Calculated properties

bare (111) face of copper, reaction Ru(EtCp)2 → Ru(EtCp)* + EtCp* (Ru(EtCp)2 = bis(ethylcyclopentadienyl)ruthenium) at a full inhibitor layer of 1,2-ethanedithiol (bound by ethanedithiol → C2H5S2* + ½ H2; 6.1 per nm²), less one molecule per cell,, surface cell area 1.48 nm² / optB88-vdW//r2SCAN+rVV10 (remark: not checked against measurements; a surface atom is drawn up, over an unknown barrier; from a constrained structure, not a true saddle; the reference layer relaxed to a lower form) / transition-state energy relative to the separated reactants: 2.35 eV / transition-state energy relative to the adsorbed state: 3.40 eV
Ru(0001), with a quarter layer of O in hcp hollows (2×2), reaction [C2H6N]* + Ru(EtCp)2 → EtCp* + [C2H6N]Ru(EtCp) (Ru(EtCp)2 = bis(ethylcyclopentadienyl)ruthenium) at a full inhibitor layer of (dimethylamino)trimethylsilane (bound by SiMe3(NMe2) → SiC3H9* + C2H6N*; 1.1 per nm²), 1.76 nm² cell / r2SCAN+rVV10 (remark: not checked against measurements; a lower path may exist; a structure isn't fully relaxed; from a constrained structure, not a true saddle) / transition-state energy relative to the separated reactants: 2.44 eV / transition-state energy relative to the adsorbed state: 3.44 eV